Simulation summary

- cubic Y2O3 [Ia-3], Ca on Y's site next to a vacancy of Y, in the lowest form on its migration path: r2SCAN meta-GGA (remark: the pair may not be bound; a rival form or path lies close; not checked against measurements) lowest principal value of the elastic dipole (positive if it expands the crystal) (charge -4, Fermi level at the valence band top) 13.8 eV, middle principal value of the elastic dipole (positive if it expands the crystal) (charge -4, Fermi level at the valence band top) 14.1 eV, highest principal value of the elastic dipole (positive if it expands the crystal) (charge -4, Fermi level at the valence band top) 24.7 eV
- 4H-silicon carbide, N_{C}–Cl_{C} complex, lowest-energy structure taken separately for each charge: DD-r2SCAN (remark: not checked against measurements) lowest principal value of the elastic dipole (positive if it expands the crystal) (charge +2, Fermi level at the valence band top) 3.7 eV, middle principal value of the elastic dipole (positive if it expands the crystal) (charge +2, Fermi level at the valence band top) 13.0 eV, highest principal value of the elastic dipole (positive if it expands the crystal) (charge +2, Fermi level at the valence band top) 34.3 eV
- HfO2 (hafnium oxide) [#29], La_{Hf}–F_{O} complex, lowest-energy structure taken separately for each charge: r2SCAN meta-GGA (remark: not checked against measurements) lowest principal value of the elastic dipole (positive if it expands the crystal) (charge 0) 15.9 eV, middle principal value of the elastic dipole (positive if it expands the crystal) (charge 0) 17.2 eV, highest principal value of the elastic dipole (positive if it expands the crystal) (charge 0) 24.8 eV
- cassiterite (tin dioxide), Sc_{Sn} defect, lowest-energy structure taken separately for each charge: DD-r2SCAN (remark: not checked against measurements) lowest principal value of the elastic dipole (positive if it expands the crystal) (charge -1, Fermi level at the valence band top) 1.8 eV, middle principal value of the elastic dipole (positive if it expands the crystal) (charge -1, Fermi level at the valence band top) 3.4 eV, highest principal value of the elastic dipole (positive if it expands the crystal) (charge -1, Fermi level at the valence band top) 5.8 eV
- wurtzite aluminum nitride, N_{i}–Zr_{Al} complex, lowest-energy structure taken separately for each charge: DD-r2SCAN (remark: not checked against measurements) lowest principal value of the elastic dipole (positive if it expands the crystal) (charge 0) 12.5 eV, middle principal value of the elastic dipole (positive if it expands the crystal) (charge 0) 30.4 eV, highest principal value of the elastic dipole (positive if it expands the crystal) (charge 0) 31.5 eV
- beta-gallium oxide, Mg_{Ga}–Cl_{O} complex, lowest-energy structure taken separately for each charge: r2SCAN meta-GGA (remark: not checked against measurements) lowest principal value of the elastic dipole (positive if it expands the crystal) (charge 0) 11.8 eV, middle principal value of the elastic dipole (positive if it expands the crystal) (charge 0) 13.2 eV, highest principal value of the elastic dipole (positive if it expands the crystal) (charge 0) 16.7 eV
- zircon-type ZrSiO4, Ni_{i} defect, in the most stable geometry along its diffusion pathway: GGA-PBEsol (remark: the supercell may bias an open shell's anisotropy; not checked against measurements) lowest principal value of the elastic dipole (positive if it expands the crystal) (charge +2, Fermi level at the valence band top) 6.1 eV, middle principal value of the elastic dipole (positive if it expands the crystal) (charge +2, Fermi level at the valence band top) 6.4 eV, highest principal value of the elastic dipole (positive if it expands the crystal) (charge +2, Fermi level at the valence band top) 13.9 eV
- zinc-blende InP [F-43m], Be on In's site next to N on P's site, in its lowest form at each charge: DD-r2SCAN (remark: the pair may not be bound) lowest principal value of the elastic dipole (positive if it expands the crystal) (charge -1, Fermi level at the valence band top) -24.3 eV, middle principal value of the elastic dipole (positive if it expands the crystal) (charge -1, Fermi level at the valence band top) -21.0 eV, highest principal value of the elastic dipole (positive if it expands the crystal) (charge -1, Fermi level at the valence band top) -21.0 eV
- quartz (silica) [#154], O_{i}–Sn_{Si} complex, lowest-energy structure taken separately for each charge: r2SCAN meta-GGA (remark: the supercell may bias an open shell's anisotropy; not checked against measurements) lowest principal value of the elastic dipole (positive if it expands the crystal) (charge +1, Fermi level at the valence band top) 0.1 eV, middle principal value of the elastic dipole (positive if it expands the crystal) (charge +1, Fermi level at the valence band top) 5.1 eV, highest principal value of the elastic dipole (positive if it expands the crystal) (charge +1, Fermi level at the valence band top) 12.6 eV
- diamond cubic silicon, Sb_{Si}–S_{Si} complex, lowest-energy structure taken separately for each charge: HSE06 hybrid DFT lowest principal value of the elastic dipole (positive if it expands the crystal) (charge 0) 2.5 eV, middle principal value of the elastic dipole (positive if it expands the crystal) (charge 0) 2.5 eV, highest principal value of the elastic dipole (positive if it expands the crystal) (charge 0) 11.8 eV
- hafnon (hafnium silicate), H_{i}–Al_{Si} complex, lowest-energy structure taken separately for each charge: DD-r2SCAN (remark: not checked against measurements) lowest principal value of the elastic dipole (positive if it expands the crystal) (charge 0) 4.3 eV, middle principal value of the elastic dipole (positive if it expands the crystal) (charge 0) 9.7 eV, highest principal value of the elastic dipole (positive if it expands the crystal) (charge 0) 13.3 eV
- C [Fd-3m], Ge on C's site next to interstitial C, in its lowest form at each charge: r2SCAN meta-GGA (remark: the spin is unsure) lowest principal value of the elastic dipole (positive if it expands the crystal) (charge 0) 42.2 eV, middle principal value of the elastic dipole (positive if it expands the crystal) (charge 0) 47.5 eV, highest principal value of the elastic dipole (positive if it expands the crystal) (charge 0) 93.1 eV